| Crystal | Symmetry | Case | Functional | Work function φ [eV] |
|---|---|---|---|---|
| tetragonal VCr<sub>2</sub>O<sub>6</sub>(001) slab | P4<sub>2</sub>/mnm, tetragonal | 12.8 Å film | GGA-PBEsol | 4.38 |